Simulation summary

We ran transition-state theory on r2SCAN+rVV10 on the etch step (*Si)(*SiH)2SiH + CF2(g) → (*Si)(*SiH)SiH-CF2-*SiH (CF2 inserting into the Si-Si chain bond) on H-terminated Si(110) (one H per surface Si atom) (1.25 nm² supercell) (remark: this method missed its lab check on barriers) and found that its log10(r/s⁻¹) for barrier crossing per vacant site from the gas at 1 Torr and 25 °C is -3.2, its log10(r/s⁻¹) for barrier crossing per vacant site from the gas at 1 Torr and 250 °C is -1.3, its log10(r/s⁻¹) for barrier crossing per vacant site from the gas at 1 Torr and 600 °C is -0.2 and its decadic logarithm of the barrier-crossing rate constant in s⁻¹ from the adsorbed state at 25 °C is 5.0.